MgCdZnO3 (Cm) by r2SCAN → lattice constant a 14.40 Å, lattice constant b 3.330 Å, lattice constant c 6.786 Å
rhombohedral BAlSb$_2$ (R3m), zinc at the boron position, 1 out of 7 by PBE → lattice constant a 4.064 Å, lattice constant c 20.66 Å, mean distance from the doped site to its 4 nearest neighbours 2.656 Å, change in volume per atom 1.985 %
Ga7Te10 (R32), Sn incorporated on the Ga sublattice (SnGa) (site 1 of 3), 1 out of 14 by PBE (remark: doubtful) → lattice constant a 14.79 Å, change in volume per atom 2.901 %
LaCuO2, (11-20) film, approximately 8 Å thick by PBE → lattice constant a 6.115 Å, lattice constant b 6.686 Å, mean distance to the nearest neighbour 1.935 Å, height between the outermost atoms 5.503 Å